Computed values

Crystal, Symmetry, Method, Result
Ba2(PO4)I, "P2_1/c, #14", DFT-r2SCAN, principal component of the electric field gradient at the phosphorus site -1.13 ×10²¹ V/m²; P quadrupolar asymmetry parameter ηQ 0.27; principal component of the electric field gradient at the iodine site -3.01 ×10²¹ V/m²; I quadrupolar asymmetry parameter ηQ 0.80; absolute value of the nuclear quadrupole coupling constant of iodine 50.1 MHz; frequency of the uppermost I NQR line 13.7 MHz
RbCuUTe3, "Cmcm, #63", r2SCAN+rVV10 shifted to the HSE06 gap, calculated absorption onset energy minus bandgap 0.43 eV; energy at which direct absorption first reaches 10 per micrometre 2.14 eV; ideal solar cell efficiency for a 0.5 μm thick absorber with direct absorption only 17.2 %